{"formula": "TiMnPt14", "sg": "P4/mmm", "xc": "r²SCAN", "quadrupole coupling size (Mn) [MHz]": 1.74, "highest NQR line (Mn) [MHz]": 0.523}
{"formula": "C5H4ClNO", "sg": "Fdd2", "xc": "HSE06", "computed band gap [eV]": 4.24}
{"formula": "Fe2Rh", "sg": "Cmmm", "xc": "r²SCAN", "electrons per atom (filled shells, Fe 3d)": 6.6, "band centre from the Fermi level (filled shells, Fe 3d) [eV]": -3.14, "electrons per atom (filled shells, Rh 4d)": 8.4, "band centre from the Fermi level (filled shells, Rh 4d) [eV]": -3.17}
{"formula": "AuIn8Bi2", "sg": "C2/m", "xc": "r²SCAN", "width of hyperbolic range [eV]": 0.00, "mean interband ε2 from 800 to 2500 nm": 70}
{"formula": "Na4Cu(P3O9)2·4H2O", "sg": "P-1", "xc": "HSE06", "sizes of the largest moments within atomic spheres (Cu) [μB]": 0.81}
{"formula": "CdVI4", "sg": "C2/m", "xc": "r2SCAN+U+rVV10", "electron mass within layers [m_e]": 0.47, "electron density of states mass [m_e]": 1.2, "effective density of conduction states at 300 K [per cm³]": 3.3e+19, "distance to the next conduction band of its spin [eV]": 0.68, "hole mass [m_e]": 2.3, "hole mass within layers [m_e]": 1.7}
{"formula": "Ca4SbAsI2", "sg": "P2/m", "xc": "HSE06", "computed least direct gap [eV]": 1.73, "computed band gap with spin-orbit coupling [eV]": 1.62, "computed least direct gap with spin-orbit coupling [eV]": 1.64}
{"formula": "RbNa2GaI4", "sg": "P2/m", "xc": "r2SCAN+rVV10 shifted to the HSE06 gap", "onset of direct absorption at 1 per μm [eV]": 3.77, "computed onset above band gap [eV]": 0.13, "onset of direct absorption at 10 per μm [eV]": 4.11, "direct absorption at 589 nm [per μm]": 0.00, "efficiency of an ideal solar cell 0.5 μm thick by direct absorption [%]": 0.4}
{"formula": "Ca3MgPt8", "sg": "R3m", "xc": "r²SCAN", "remark": "metallic, and in good metals electrons carry most of the heat", "bulk over shear modulus": 2.40, "longitudinal sound speed [km/s]": 4.30, "transverse sound speed [km/s]": 2.22, "mean sound speed [km/s]": 2.49, "Debye temperature [K]": 281, "minimum lattice thermal conductivity [W/(m K)]": 0.70}
{"formula": "AlCrF6", "sg": "P-31c", "xc": "r2SCAN+U shifted to the HSE06 gap", "onset of direct absorption at 1 per μm [eV]": 6.00, "computed onset above band gap [eV]": 0.07, "onset of direct absorption at 10 per μm [eV]": 8.05, "direct absorption at 589 nm [per μm]": 0.00, "efficiency of an ideal solar cell 0.5 μm thick by direct absorption [%]": 0.0}
{"formula": "Ba2NH", "sg": "R-3m", "xc": "r²SCAN", "elastic constant (C11) [GPa]": 71.6, "elastic constant (C12) [GPa]": 24.6, "elastic constant (C13) [GPa]": 18.7, "elastic constant (C33) [GPa]": 54.6, "elastic constant (C44) [GPa]": 19.0, "elastic constant (C14) [GPa]": 5.2}
{"formula": "Ba2NiPdZn6", "sg": "Fm-3m", "xc": "r²SCAN", "highest NQR line (Zn) [MHz]": 10.8}
{"formula": "V2PdPt9", "sg": "P4/mmm", "xc": "r²SCAN", "Curie Weiss temperature [K]": 282}
{"formula": "ThHfN2Se", "sg": "P2_1/m", "xc": "r2SCAN + spin-orbit coupling", "valence spin splitting [meV]": 0.00, "valence spin splitting coefficient α [eV Å]": 0.00, "conduction spin splitting [meV]": 0.00, "conduction spin splitting coefficient α [eV Å]": 0.00}
{"formula": "Sc4Co2Ir", "sg": "R-3m", "xc": "r²SCAN", "states at Fermi level with spin-orbit coupling [per eV per atom]": 0.42, "cohesive energy with spin-orbit coupling [eV/atom]": 4.93}
{"formula": "Y6BiAs3Se2", "sg": "C2/m", "xc": "r2SCAN+rVV10", "reflectance (450 nm) [%]": 33, "reflectance (550 nm) [%]": 28, "reflectance (633 nm) [%]": 25, "reflectance (650 nm) [%]": 25}
{"formula": "RbLiFeSe2", "sg": "I-4m2", "xc": "r²SCAN", "electron mass (in the ab plane) [m_e]": 11}
{"formula": "Li2BiIrO6", "sg": "R3", "xc": "r²SCAN", "magnetisation [T]": 0.21}
{"formula": "Rb2NaYBr6", "sg": "P2_1/c", "xc": "r2SCAN+rVV10", "formation energy [eV/atom]": -2.06}
{"formula": "NaRuCl5", "sg": "C2/c", "xc": "HSE06", "computed least direct gap [eV]": 1.62}
{"formula": "Fe5Ir", "sg": "P4/mmm", "xc": "r²SCAN", "resistivity times mean free path along worst axis [×10⁻¹⁶ Ω m²]": 13.6, "spin polarisation of current [%]": 41}
{"formula": "Ba4BiAsO", "sg": "Cmcm", "xc": "r2SCAN+rVV10", "quadrupole coupling size (As) [MHz]": 36.0, "highest NQR line (As) [MHz]": 20.1, "field gradient Vzz (O) [×10²¹ V/m²]": 4.12, "field gradient's asymmetry (O)": 0.02, "quadrupole coupling size (O) [MHz]": 2.55, "highest NQR line (O) [MHz]": 0.765}
{"formula": "Ag3As11", "sg": "Cm", "xc": "r2SCAN+rVV10 shifted to the HSE06 gap", "refractive index at long wavelengths": 3.55, "electronic permittivity": 12.6, "refractive index at 589 nm": 4.73, "birefringence at long wavelengths": 0.135, "birefringence at 589 nm": 0.196, "onset of direct absorption at 1 per μm [eV]": 1.49}
{"formula": "Ca2Zn4AlSi3", "sg": "P-4m2", "xc": "r²SCAN", "formation energy [eV/atom]": -0.34}
{"formula": "Ga2BiP", "sg": "I-42d", "xc": "HSE06", "computed least direct gap [eV]": 0.55, "computed band gap with spin-orbit coupling [eV]": 0.26, "computed least direct gap with spin-orbit coupling [eV]": 0.26}
{"formula": "Na2TlCeSe4", "sg": "P2/m", "xc": "r2SCAN+rVV10", "magnetic moment [μB/atom]": 0.09}
{"formula": "BaRuV2O8", "sg": "P-3", "xc": "r²SCAN", "hole mass (in the ab plane) [m_e]": 9.1}
{"formula": "NaCaBiO3", "sg": "C2/c", "xc": "r²SCAN", "electron mass (normal to the ab plane) [m_e]": 0.52, "electron mass (along b) [m_e]": 0.90, "electron mass (along a) [m_e]": 4.8}
{"formula": "In3Ga8Sn3", "sg": "Immm", "xc": "r²SCAN", "electrons per atom (filled shells, In 5s)": 1.4, "band centre from the Fermi level (filled shells, In 5s) [eV]": -4.08, "electrons per atom (filled shells, In 5p)": 1.4, "band centre from the Fermi level (filled shells, In 5p) [eV]": -3.99, "electrons per atom (filled shells, Ga 4s)": 1.2, "band centre from the Fermi level (filled shells, Ga 4s) [eV]": -5.87}
{"formula": "Y2Ni3IrP4", "sg": "P-4m2", "xc": "r²SCAN", "absorption of a small sphere in water (400 to 700 nm) [μm²/μm³]": 14, "absorption of a small sphere in water (700 to 1350 nm) [μm²/μm³]": 6.3}
{"formula": "Ti2Zn5Ge", "sg": "Pbam", "xc": "r²SCAN", "formation energy [eV/atom]": -0.33}
{"formula": "NiIr2Cu", "sg": "P4mm", "xc": "r²SCAN", "states at the Fermi level [per eV per atom]": 0.92}